compound; space group; system; method; result
tetragonal AgBiOSe; P4/nmm; -; LDA; volume 18.0 Å³ per atom
tetragonal Mg2CdZnO4; P-4m2; +2% (001) biaxial strain; r2SCAN; strain normal to the (001) plane -3.276 %